Simulation summary

[GGA-PBEsol] Co₇Fe in P4/mmm, ε = -1.5% along [100], all other strain components zero: avg. NN distance rNN = 2.427 angstrom, minimum first-shell coordination distance d_min of Fe = 2.436 angstrom, longest Fe–neighbour distance in the first coordination sphere = 2.477 angstrom
[r2SCAN+D3(BJ)] Li₂NF in P6̄m2 (remark: doubtful: it includes the strain energy of another functional's geometry): formation energy per atom = -1.78 eV per atom